Computed values

compound; space group; system; functional; remark; result
β-gallium sesquioxide; C2/m, No. 12; O-site Te, charge +1, spin 1/2, on the O site with 3 Ga at a mean 1.91 Å, about Cs symmetry, nucleus: Ga with 6 O at 1.94 to 2.10 Å, 4.37 Å from the atom with the most spin, mean of 2 alike; hybrid DFT (HSE06); "this charge is never the stable one; the isotropic part lacks core polarization"; "principal ⁶⁹Ga hyperfine value (smallest in size) 15.3 MHz; principal ⁶⁹Ga hyperfine value (middle in size) 15.6 MHz; principal ⁶⁹Ga hyperfine value (largest in size) 22.9 MHz"
HF-exposed β-Si3N4(0001) with 6.0 OH/nm² and 6.0 NH/nm², after 2.7 HF/nm² had adsorbed; -; 1.50 nm^2 surface supercell; rev-vdW-DF2//r²SCAN+rVV10; "a rebuilt layer, which a real surface needn't reach; the starting surface has a lower form"; shift of the vacuum level from the unmodified surface (against the potential deep in the slab) -1.16 eV
decomposition of HCN* to CH* + N* on Al/Sc-terminated Al3Sc(111) preloaded with 12.1 N/nm²; -; cell cross-section 1.16 nm^2; rev-vdW-DF2; "the layer has a lower arrangement that the search missed; the surface itself rearranges; the layer rearranges into a lower form than its reference; may include a further rebuilding of the surface"; "C-N distance in the transition state (breaking bond) 2.22 Å; magnitude of the transition state's imaginary frequency (rigid slab) 341 cm-1; net Bader charge on the adsorbate in the transition state -3.25 e; zero-point correction to the forward barrier -0.05 eV"
4H-SiC; P63mc; vanadium (V, which isn't a vacancy) on Si's site next to interstitial C, 4H polytype, charge +3, on the Si site with 4 C at 1.88 to 1.89 Å; DFT (r2SCAN); -; "Bader charge of Si (mean over 2 atoms 3.0 Å from the defect's centre) 2.73 e; Bader charge of Si (mean over 2 atoms 3.2 Å from the defect's centre) 2.67 e; Bader charge of Si (mean over 2 atoms 3.3 Å from the defect's centre) 2.73 e; Bader charge of C (mean over 2 atoms 3.7 Å from the defect's centre) -2.73 e"
Si(100)-(2×1) surface with every surface dimer terminated by one Cl per atom; -; "etch step (*Si)2(*SiCl)GeCl + Cl(g) → (*Si)(*SiCl)GeCl2 + *Si• (Cl• breaking the Ge-Si back bond, from the Ge side; Ge in place of the reacting Si atom), 1.18 nm^2 surface supercell"; rev-vdW-DF2//r²SCAN+rVV10; "not checked against measurements; without the halogen atom's spin-orbit coupling"; "adsorption energy before reaction (negative if bound) -0.44 eV; reaction energy (from the separated reactants to the product) -1.23 eV"
wurtzite aluminium nitride; P63mc, No. 186; Al-site Sr, charge +1, spin 1, about Cs symmetry, nucleus: Al with 4 N at 1.85 to 1.90 Å, 1.9 Å from the atom with the most spin, mean of 4 alike; hybrid DFT (HSE06); the isotropic part lacks core polarization; "principal ²⁷Al hyperfine value (smallest in size) -12.4 MHz; principal ²⁷Al hyperfine value (middle in size) -13.5 MHz; principal ²⁷Al hyperfine value (largest in size) -13.7 MHz"
bare Al(111) surface; -; ordered monolayer of the phosphonic acid C11H25O3P (R-PO(OH)2 → RPO3H* + ½ H2, R = undecyl), Γ = 3.63 molecules nm⁻², 1/cell; r²SCAN+rVV10 on rev-vdW-DF2 geometries; "not checked against measurements; a thicker slab binds a little more weakly"; reaction energy per molecule (from the uncoated surface and the gas, negative if favourable) -3.32 eV
first transition state in the aqueous oxidation of the Si-Si bond of SiF3-SiF3 (a cluster model of silicon) by H2O2; -; "3 further explicit waters, etchant at 1 mol/L, multistep oxidation; at this point: Si-O forms"; ωB97M-V/SMD//B3LYP-D4; -; "Si-Si Wiberg bond order (bond to the leaving group) 0.83; intrinsic atomic orbital charge on the central Si 1.61 e; intrinsic atomic orbital charge on the leaving Si 1.61 e"
rutile tin(IV) oxide; -; Sn-site Ni, charge +1, spin 1/2, about C2v symmetry, nucleus: Sn with 6 O at 2.02 to 2.30 Å, 2.3 Å from the atom with the most spin, mean of 2 alike; r²SCAN on HSE06 geometries; the isotropic part lacks core polarization; "isotropic ¹¹⁹Sn hyperfine coupling a 85.2 MHz; axial ¹¹⁹Sn hyperfine coupling b (A∥ = a + 2b) 4.66 MHz"
Si3Ge (P-4m2) with a substitutional Ti concentration of 7.5×10²⁰/cm³ (6.25% of Ge lattice sites); -; atomically ordered alloy, neutral dopants on a regular lattice, r2SCAN cell of the dopant-free crystal, SOC off; DFT (r2SCAN); not checked against measurements; "mean energy of the Ti d level in the valence band (above the valence band edge) -0.71 eV; bottom of the Ti d level in the valence band (above the valence band edge) -1.00 eV; top of the Ti d level in the valence band (above the valence band edge) -0.23 eV; filling of the Ti d level in the valence band 100 %; share on Ti of the Ti d level in the valence band 28 %"
amorphous ternary oxide containing indium and zinc in a mole ratio of 1 to 5; -; "Zn atom (bonded to 4 O; 2.69 Å from the defect) at an O vacancy (charge 0; the missing O was bonded to 1 In and 3 Zn; nearest metals In at 2.1 Å, Zn at 2.2 Å, Zn at 2.5 Å, Zn at 2.7 Å and Zn at 3.1 Å)"; LAK on r²SCAN geometries; "such values missed their lab check; a learned potential made the glass; it may ionize in a larger cell"; quadrupole coupling C_Q of ⁶⁷Zn -35.4 MHz
monoclinic ZrO2; P21/c; Sc on Zr's site next to a vacancy of O, charge +2, spin 1/2, on the O site with 3 Zr at a mean 2.09 Å, about C1 symmetry, nucleus: Zr with 7 O at 2.03 to 2.27 Å, 2.22 Å from the atom with the most spin; hybrid DFT (HSE06); -; "net spin on the atom (in its Voronoi cell) -0.009 electrons; net s spin on the atom (in its PAW sphere) -0.002 electrons; net d spin on the atom (in its PAW sphere) -0.008 electrons"